First-principles data

crystal  case  method  remark  reaction energy for uptake of the ligand [eV]
GaF₃(01-12) slab at its fivefold-coordinated site  reaction Ga(acac)2* + F* + Sn(acac)2(g) → Ga(acac)3* + SnF(acac)(g) at a top Ga atom (originally bonded to 5 F), 2.01 nm² slab cell  ωB97M-V//r2SCAN+rVV10  not checked against measurements; a state may be metastable  0.83
a-Al₂O₃ with 7.2 F/nm²  reaction Al(NH3)* + NH3(g) → Al(NH3)2* at a top Al atom (originally bonded to 2 O and 2 F), 1.11 nm² slab cell  r2SCAN+rVV10  not checked against measurements; a state may be metastable; one patch of a glass that a learned potential made; the surface is metastable, as it has a lower form  -1.29
amorphous HfF4  reaction HfH2* + F* + H2(g) → HfH3* + HF(g) at a top Hf atom (originally bonded to 6 F), 1.39 nm² cell  ωB97M-V//r2SCAN+rVV10  not checked against measurements; includes a rearrangement of the surface; one site of one small amorphous model  1.93
AlOF in the amorphous phase  reaction AlCl* + F* + HCl(g) → AlCl2* + HF(g) at a top Al atom (originally bonded to 4 F and 2 O), with surface reconstruction, 1.39 nm² surface cell  RPBE//r2SCAN+rVV10  not checked against measurements; a state may be metastable; one site of one small amorphous model  0.59
adsorbate-free hexagonal La₂O₃(0001) surface  reaction LaCl3* + PEt3(g) → LaCl3(PEt3)* at a top La atom (originally bonded to 6 O), 1.20 nm² slab cell  RPBE//r2SCAN+rVV10  not checked against measurements; a state may be metastable  0.31
HfOF₂ in the amorphous phase  reaction Hf(CH3)* + F* + CH4(g) → Hf(CH3)2* + HF(g) at a top Hf atom (originally bonded to 6 F), 1.39 nm² slab cell  r2SCAN+rVV10  not checked against measurements; one site of one small amorphous model  2.56
(10-14) NiCl₂  reaction Ni(HCOO)* + Cl* + HCOOH(g) → Ni(HCOO)2* + HCl(g) at a top Ni atom (originally bonded to 5 Cl), 1.44 nm² slab cell  HSE06-D3(BJ)//r2SCAN+rVV10  not checked against measurements  0.46
bare (110) surface of rutile TiO₂  reaction Ti(CF3COO)2* + CF3COOH(g) → Ti(CF3COO)3* + H* (on O) at a top Ti atom (originally bonded to 5 O), 1.15 nm² slab cell  r2SCAN+rVV10  not checked against measurements; a state may be metastable; sensitive to the slab's thickness  -0.76
β-ZrF4(100)  reaction Zr* + F* + H2(g) → ZrH* + HF(g) at a top Zr atom (originally bonded to 6 F), 1.54 nm² cell  ωB97M-V//r2SCAN+rVV10  not checked against measurements  2.30
fluorine-terminated m-ZrO₂(-111) with a F surface density of 18.0 nm⁻²  reaction Zr* + NH3(g) → Zr(NH3)* at a top Zr atom (originally bonded to already come out onto the surface, 6.4 Å from its site, and has 6 F), with surface reconstruction, 1.33 nm² surface cell  ωB97M-V//r2SCAN+rVV10  not checked against measurements; includes a rearrangement of the surface; the surface has many rebuilt forms, and lower ones may exist; the surface is metastable, as it has a lower form  -1.44
amorphous HfO2 with 6.7 F per nm²  reaction Hf(hfac)* + F* + Hhfac(g) → Hf(hfac)2* + HF(g) at a top Hf atom (originally bonded to 5 F and 1 O), 1.19 nm² cell  HSE06-D3(BJ)//r2SCAN+rVV10  not checked against measurements; a state may be metastable; crowded by its periodic images; one patch of a glass that a learned potential made; the surface is metastable, as it has a lower form  -0.14
clean β-Ga₂O₃(010) surface  reaction Ga* + CH3OH(g) → Ga(OCH3)* + H* (on O) at a top Ga atom (originally bonded to 3 O), 1.37 nm² slab cell  ωB97M-V//r2SCAN+rVV10  not checked against measurements; the surface is metastable, as it has a lower form  -2.86